DFT results

With r2SCAN+SOC, we obtain for Ge2Hf2NbTa (Immm, orthorhombic) (remark: doubtful: it includes the strain energy of another functional's geometry) a formation energy per atom of -0.7 eV/atom. Calculations on an O_i× center in CdPb3Sn2Te6 (Pm, monoclinic) (24-site supercell, all Δμ = 0 relative to the elemental phases) with r2SCAN yield an E_f of -0.3 eV. With rVV10, we obtain for Ti2VC3 (I4/mmm) (remark: doubtful: it includes the strain energy of another functional's geometry) a formation energy per atom of -0.7 eV/atom. Calculations on a sheet of HfZrTiS6 (Cm) (2 layers) with HSE06+D3 yield a computed minimum direct band gap of 1.500 eV.